We ran r²SCAN+rVV10 on tetragonal BiSnO2Br (space group I4mm) and found that its formation energy is -1.34 eV/atom. We ran r²SCAN+U on tavorite LiFe(SO4)F and found that its formation energy is -2.01 eV/atom. We ran r2SCAN on orthorhombic Rb2CuCl4 (space group Cmce) and found that its formation energy is -1.64 eV/atom. When tetragonal BaPbI2Cl2 (space group P-4m2) is calculated with HSE06+D3, the formation energy is -1.67 eV/atom.